Simulation summary

formula & system & theory & remark & ⁷¹Ga quadrupole coupling constant (C_Q) [MHz] & electric field gradient asymmetry parameter \\
\hline
amorphous InGaZnO₄ quenched at 3 K/ps & Ga atom (with a share of the trapped electrons; neighbours O at 1.94, 1.94 and 1.96 Å; nearest metal Zn at 2.44 Å; 1.39 Å from the defect) at an O vacancy (charge 0; the missing O was bonded to 1 Ga and 2 Zn; nearest metals Ga at 1.4 Å, Zn at 1.8 Å, Zn at 1.9 Å, Ga at 2.9 Å and Ga at 3.0 Å) & LAK on r2SCAN geometries & such values missed their lab check; a learned potential made the glass & -24.1 & 0.71 \\